Calculated properties

With DFT (LDA), we obtain for a sheet of NbCoTe2 (space group P3m1) (1 layer) a cleavage energy of 0.33 J/m2. With vdW-DF2, we obtain for Ca substituting for La (site 2 of 2) in La6IrCoPt2 (space group R3) (1 in 24) a density of states within about 0.4 eV of the Fermi level of 0.796 states/eV per atom. Calculations on Ga substituting for Sn in SnPSe3 (space group P21/c) (1 in 8) with DFT-r2SCAN yield a lattice constant a of 7.147 Å, a lattice constant b of 7.707 Å, a lattice constant c of 12.17 Å, a mean distance from the doped site to its 10 nearest neighbours of 3.278 Å and a change in volume per atom of -1.241 %. With DFT-r2SCAN, we obtain for a neutral Al-on-Ru antisite defect in Al1 Pt1 Ru1 Zn1 (space group F-43m) (32-atom supercell, referenced to the pure elements) a defect formation energy of 0.48 eV.